Within LDA, MnFe2 (P-3m1) (-0.75% biaxial strain in the (0001) plane) is found to have a magnetization M of 1.59 μ_B/atom.

Within PET-OMAD-S (machine-learned potential), MoW (P2/m) is found to have a volume of 15.5 Å^3/atom.